- AlNaSe2 (C2): SCAN (remark: doubtful: it includes the strain energy of another functional's geometry) E_form -1.15 eV atom⁻¹